compound; system; functional; remark; ΔE_rem (minimum over sites found, any ligands supplied by the surface) [eV]
Cl-covered In0.5Ga0.5As(110) at a coverage of 12.3 Cl atoms/nm², starting from the clean surface; removal of one surface atom as InCl3(g), 1.46 nm² surface cell; rev-vdW-DF2//r2SCAN+rVV10; "not checked against measurements; a rebuilt layer, which a real surface needn't reach; an upper bound; the alloy is an ordered stand-in"; 2.63